With DFT (LDA), we obtain for Al2 N2 Nb1 W3 (space group P3m1) a calculated band gap of 0.0 eV.